First-principles data

r2SCAN gives Na5YO4 (space group P21212) a volume of 15.1 Å³ per atom.
r2SCAN predicts that KTl2ScF6 (space group R-3) has a volume of 18.1 Å³ per atom.
r2SCAN gives orthorhombic Ba3Ag2AuBi3 (space group Cmcm) (no spin) a volume of 33.4 Å³ per atom.
r2SCAN predicts that rhombohedral CsRbZrF6 (space group R3) has a volume of 23.7 Å³ per atom.